hydrogenated amorphous silicon nitride (SiN:H) with 20% H (modelled as Si44N62H26), reaction Si-H + NH3 → Si-NH2 + H2 of one molecule with one Si-H bond, at one 1.48 Å bond picked as typical, with the attacked Si bonded to H at 1.48, N at 1.73, N at 1.74 and N at 1.81 Å, and the leaving H to 1 Si by r²SCAN on r²SCAN+rVV10 geometries (remark: barely checked against measurements; the glass is a bond-switching model; probably about 0.2 eV too low, to judge by coupled cluster on molecules) -> energy barrier relative to the most stable pre-reaction complex at the bond 2.04 eV
amorphous HfO2, reaction Hf-O + NH3 → Hf-NH2 + H-O of one molecule with one Hf-O bond, at one 2.04 Å bond picked as typical, with the attacked Hf bonded to 6 O, and the leaving O to 3 Hf at angles of 103° and 140° to the bond by r²SCAN on r²SCAN+rVV10 geometries (remark: barely checked against measurements; a learned potential made the glass; other bonds change too; probably about 0.2 eV too low, to judge by coupled cluster on molecules; the search is unsure in glasses with a metal; includes the molecule's move from another atom, where it may react more easily; the attacked bond doesn't fully break) -> energy barrier relative to the most stable pre-reaction complex at the bond 2.44 eV